## SrAsP2 (space group Cm)
r2SCAN results
average bond length from P to its 2 closest atoms: 2.258 angstrom
average bond length from As to its 2 closest atoms: 2.340 angstrom

## LaRhGa3 (space group I4mm), neutral Ga-on-Rh antisite, 25-atom cell, from the pure elements
r2SCAN results
E_f: 0.37 eV

## (110)-oriented Ca3AgIn2 surface (space group #123), slab thickness = 10.5 Å
r2SCAN results
surface energy γ: 0.63 J/m²

## CaIn2Ge2 (space group P-3m1)
optB88-vdW results
density of states N(E) averaged over approximately E_F ± 0.2 eV: 0.147 states/eV per atom